{"formula": "MgCN₂", "sg": "R3̄m", "case": "at a pressure of 16 GPa", "xc": "r2SCAN meta-GGA", "relative volume variation [%]": -11.71}
{"formula": "HfZrMoRh", "sg": "P4mm", "case": "at a pressure of 9 GPa", "xc": "r2SCAN meta-GGA", "relative volume variation [%]": -4.645}
{"formula": "SnGe₂Sb₂Te₆", "sg": "R3m", "case": "at a pressure of 2 GPa", "xc": "r2SCAN+rVV10", "relative volume variation [%]": -5.169}
{"formula": "ordered CdSe₀.₅Te₀.₅", "sg": "I4̄2d", "case": "at a pressure of 1.5 GPa", "xc": "HSE06 hybrid DFT", "relative volume variation [%]": -3.087}
{"formula": "SiBr₄", "sg": "I4̄2m", "case": "at a pressure of 2 GPa", "xc": "HSE06+D3", "relative volume variation [%]": -20.61}
{"formula": "ordered Ge₀.₇₅Si₀.₂₅", "sg": "P4̄m2", "case": "at a pressure of 6 GPa", "xc": "DFT (PBEsol)", "relative volume variation [%]": -6.554}
{"formula": "ordered In₀.₈Ga₀.₂As₀.₂Sb₀.₈", "sg": "R3m", "case": "at a pressure of 4.5 GPa", "xc": "r2SCAN meta-GGA", "relative volume variation [%]": -7.636}
{"formula": "ordered BeSe₀.₂₅Te₀.₇₅", "sg": "P4̄m2", "case": "at a pressure of 4 GPa", "xc": "r2SCAN meta-GGA", "relative volume variation [%]": -5.467}